Simulation summary

(2×2)-O_fcc/Ir(111) at θ_O = 0.25, surface Ir atom (bonded to 9 Ir, and to Cl and Mo of the adsorbate; 1.1 Å below the adsorbate-free surface's top heavy atom) beside reacted MoCl5 (split into Cl4Mo (on Ir and O) and Cl (on Ir)), adsorbate coverage of 0.98 per nm²
functional: RPBE ΔSCF on r²SCAN+rVV10 geometries
remark: its lab check passed, but had no case like this; other products may be lower
EB(Ir 4f7/2) (EF = 0, calibrated to one experimental line): 60.48 eV
ΔBE(Ir 4f7/2) vs. the substrate peak: -0.33 eV